1. a free-standing (111) film of 6 cation layers cut from monoclinic (P21/c) ZrO2, bare, doped with 1 Sr for Zr and 1 O vacancy per 49 Å² cell, dopants in the outermost cation layer: one-shot HSE06 on r²SCAN+rVV10 orbitals and geometries (remark: the same calculation in r2SCAN+rVV10 missed its lab check) segregation energy from the film's middle (negative if favorable) -2.005 eV per Sr